Computed values

* Ca₅Al₂Sb₆ (space group Pbam, #55): HSE06 theoretical band gap 0.63 eV; vs experimental value: optical gap 0.65 eV (Ca5Ga2As6 type, optical absorption)
* Lu2MgO4 (space group Cmcm): HSE06 theoretical band gap 4.96 eV
* La₃Cu₃Bi₄ (space group I4̄3d, #220): r2SCAN theoretical band gap 0.45 eV
* Mg₃Ga₂Se₆ (space group C2, #5): HSE06 theoretical band gap 2.53 eV
* two-layer pseudowollastonite (CaSiO₃) (space group C2/c, #15): r²SCAN0 theoretical band gap 7.70 eV
* Ba₃Bi₂O₆ (space group I4/mmm, #139): HSE06 theoretical band gap 1.05 eV
* TlSr2BiO6 (space group C2/m): r2SCAN theoretical band gap 0.58 eV
* In2Mo3O12 (space group Pbcn): r²SCANh theoretical band gap 5.39 eV